Q: What does DFT-r2SCAN give for the (100) surface of Ti2MoC3 (Pnma) (ending in MoC (out of Ti2MoC3) over Ti2C2 (out of Ti2MoC3), Ti2MoC3 and Ti2MoC3)?
A: The mean in-plane tensile surface stress is 2.0 N/m.

Task: estimate the r2SCAN+rVV10 result for the (100) surface of TlCuSe (P4/nmm) (ending in half a plane of TlCuSe over TlCuSe).
Answer: mean in-plane tensile surface stress 0.1 N/m

Task: estimate the DFT-r2SCAN result for a (0 0 1) slab of orthorhombic YPtAl<sub>2</sub> (No. 63) (Al termination above YPt).
Answer: mean in-plane tensile surface stress 1.1 N/m

Q: What does DFT-r2SCAN give for a (1 1 0) slab of cubic BaPt<sub>2</sub> (No. 227) (half a layer of Pt termination above BaPt)?
A: The mean in-plane tensile surface stress is 1.1 N/m.

Q: What does DFT-r2SCAN give for a (1 0 3) slab of tetragonal SrPd<sub>2</sub>As<sub>2</sub> (No. 139) (Pd termination above As)?
A: The mean in-plane tensile surface stress is 0.7 N/m.

Q: What does DFT-r2SCAN give for the (101) surface of NbGa3 (I4/mmm) (ending in half a plane of Ga over Ga and Nb)?
A: The mean in-plane tensile surface stress is 1.8 N/m.

Q: What does DFT-r2SCAN give for a (10-10) slab of hexagonal Ba<sub>3</sub>Rh(CN)<sub>3</sub> (No. 176) (N termination above Ba)?
A: The mean in-plane tensile surface stress is 0.4 N/m.

Q: What does DFT-r2SCAN give for the (0001) surface of NiAs-type TiAs (P63/mmc) (ending in half a plane of As over Ti)?
A: The mean in-plane tensile surface stress is 1.5 N/m.

Q: What does DFT-r2SCAN give for the (11-20) surface of Y3Pd4 (R-3) (ending in half a plane of Pd over Y)?
A: The mean in-plane tensile surface stress is 1.0 N/m.

Task: estimate the DFT-r2SCAN result for the (100) surface of CaMgSi (Pnma) (ending in Ca over Mg).
Answer: mean in-plane tensile surface stress 0.7 N/m

Q: What does r2SCAN+rVV10 give for a (1 7 0) slab of orthorhombic HfS<sub>3</sub> (No. 63) (S termination above S, Hf, S, S, S, S, Hf, S and Hf)?
A: The mean in-plane tensile surface stress is 0.2 N/m.

Q: What does r2SCAN+rVV10 give for the (100) surface of PbTe2 (Pa-3) (ending in Te over Pb)?
A: The mean in-plane tensile surface stress is 0.4 N/m.

Q: What does DFT-r2SCAN give for a (1 0 1) slab of tetragonal U<sub>2</sub>PtC<sub>2</sub> (No. 139) (U termination above C)?
A: The mean in-plane tensile surface stress is 0.5 N/m.

Task: estimate the DFT-r2SCAN result for the (101) surface of PtCu4 (I4/m) (ending in Cu over Cu and Pt).
Answer: mean in-plane tensile surface stress 1.0 N/m

Task: estimate the DFT-r2SCAN result for a (1 0 0) slab of orthorhombic YbNi (No. 62) (Yb termination above Ni).
Answer: mean in-plane tensile surface stress 1.4 N/m

Q: What does DFT-r2SCAN give for the (0001) surface of Ti4CrC5 (R-3m) (ending in half a plane of Cr over C)?
A: The mean in-plane tensile surface stress is -1.6 N/m.

Task: estimate the DFT-r2SCAN result for a (1 0 0) slab of tetragonal Pd<sub>4</sub>Se (No. 114) (half a layer of Se termination above Pd).
Answer: mean in-plane tensile surface stress 1.3 N/m

Task: estimate the DFT-r2SCAN result for a (0 0 1) slab of monoclinic Ag<sub>2</sub>Cu<sub>2</sub>TeO<sub>6</sub> (No. 12) (half a layer of Ag termination above 2 O).
Answer: mean in-plane tensile surface stress -0.4 N/m

Q: What does DFT-r2SCAN give for a (0 0 1) slab of orthorhombic DyPdGa<sub>2</sub> (No. 63) (Ga termination above DyPd)?
A: The mean in-plane tensile surface stress is 1.1 N/m.

Q: What does r2SCAN+rVV10 give for a (1 -1 1) slab of triclinic AgP<sub>15</sub> (No. 2) (3 P termination above 3 P and 3 P)?
A: The mean in-plane tensile surface stress is 0.0 N/m.

Q: What does r2SCAN+rVV10 give for a (1 0 1) slab of orthorhombic LiSrSb (No. 62) (Li termination above Sb)?
A: The mean in-plane tensile surface stress is 0.0 N/m.

Q: What does r2SCAN+rVV10 give for a (10-12) slab of trigonal Sn<sub>3</sub>Te<sub>2</sub>Se (No. 164) (Sn<sub>3</sub>Te<sub>2</sub>Se termination above Sn<sub>3</sub>Te<sub>2</sub>Se)?
A: The mean in-plane tensile surface stress is -0.2 N/m.

Q: What does DFT-r2SCAN give for a (1 1 0) slab of cubic In<sub>3</sub>SeS<sub>3</sub> (No. 217) (half a layer of In<sub>2</sub>Se<sub>2</sub>S<sub>2</sub> termination above In<sub>3</sub>SeS<sub>3</sub>)?
A: The mean in-plane tensile surface stress is 0.4 N/m.

Q: What does DFT-r2SCAN give for a (1 0 0) slab of orthorhombic Eu<sub>2</sub>PdH<sub>4</sub> (No. 62) (half a layer of Eu<sub>2</sub>H<sub>2</sub> termination above Eu, 3 H, Pd, Pd, 3 H, Eu and Eu<sub>2</sub>H<sub>2</sub>) (remark: The ionisation energy lies outside the usual range, so it may be wrong)?
A: The mean in-plane tensile surface stress is 1.0 N/m.

Task: estimate the DFT-r2SCAN result for a (1 0 1) slab of tetragonal Ni<sub>2</sub>Pd<sub>5</sub> (No. 139) (Pd termination above Ni).
Answer: mean in-plane tensile surface stress 1.3 N/m

Q: What does DFT-r2SCAN give for a (1 0 0) slab of tetragonal Ho<sub>3</sub>Al<sub>2</sub> (No. 136) (half a layer of Ho termination above 2 Al)?
A: The mean in-plane tensile surface stress is 0.7 N/m.

Task: estimate the DFT-r2SCAN result for a (1 1 3) slab of tetragonal Sc<sub>2</sub>NiAl<sub>8</sub> (No. 123) (2 Al termination above ScAl).
Answer: mean in-plane tensile surface stress 2.1 N/m

Q: What does DFT-r2SCAN give for the (120) surface of CaMgOS (Pca21) (ending in CaS over MgO)?
A: The mean in-plane tensile surface stress is 0.4 N/m.

Task: estimate the r2SCAN+rVV10 result for the (110) surface of SnGeS3 (P21/c) (ending in Sn over S).
Answer: mean in-plane tensile surface stress 0.1 N/m

Task: estimate the DFT-r2SCAN result for a (0 0 1) slab of orthorhombic YPdZn<sub>2</sub> (No. 63) (Zn termination above YPd).
Answer: mean in-plane tensile surface stress 1.3 N/m

Task: estimate the DFT-r2SCAN result for a (1 0 0) slab of perovskite YTiO<sub>3</sub> (No. 62) (2 O termination above Y).
Answer: mean in-plane tensile surface stress 1.3 N/m

Task: estimate the DFT-r2SCAN result for a (10-12) slab of Zr<sub>3</sub>AlC<sub>2</sub> MAX phase (half a layer of Al<sub>2</sub>C<sub>2</sub> termination above Zr).
Answer: mean in-plane tensile surface stress 0.3 N/m